Simulation summary

Q: What does r²SCAN+rVV10 give for Tl2UOF5 [I4mm]?
A: The formation energy per atom is -2.88 eV/atom.

Q: What does DFT (r2SCAN) give for orthorhombic CaB12C2 [Imma]?
A: The formation energy per atom is -0.28 eV/atom.

Q: What does DFT (r2SCAN) give for cubic ZrNi2Zn20 [Fd-3m]?
A: The formation energy per atom is -0.20 eV/atom.

Task: estimate the DFT (r2SCAN) result for orthorhombic Ta6MnFe5 [Immm].
Answer: formation energy per atom -0.05 eV/atom